First-principles data

SnP2O6F2 in P-3 / rev-vdW-DF2 (remark: doubtful) / hole effective mass mh* harmonically averaged over directions: 3.655 m_e
GaAl4BP6 in Cm, uniaxial strain ∥ [010]: +1% / r2SCAN / hole effective mass mh* harmonically averaged over directions: 0.391 m_e / ΔE vs. the undeformed cell: 0.855 meV per atom / stress along the uniaxial loading direction (positive for tension): 1.455 GPa
H4CuO2Cl2 in Pmna / TASK (remark: doubtful) / hole effective mass mh* harmonically averaged over directions: 3.549 m_e
RbKCu2H4 in F-43m / r2SCAN-L / hole effective mass mh* harmonically averaged over directions: 0.713 m_e
zinc indium selenide in P-42m / PBEsol / hole effective mass mh* harmonically averaged over directions: 0.253 m_e / GH: 20.36 GPa / Young's modulus E in the Hill approximation: 51.93 GPa / elastic stiffness coefficient c11: 54.68 GPa / elastic stiffness coefficient c12: 30.29 GPa
C2N2Te in Cmce, under 4.5 GPa / r2SCAN+D3(BJ) / hole effective mass mh* harmonically averaged over directions: 0.932 m_e
dilithium oxide in P42/mnm / WC / hole effective mass mh* harmonically averaged over directions: 1.563 m_e
RbCl2 in I4/mmm, +3% biaxial strain in the (110) plane / HSE06 (remark: doubtful: two programs disagree under PBEsol) / hole effective mass mh* harmonically averaged over directions: 2.124 m_e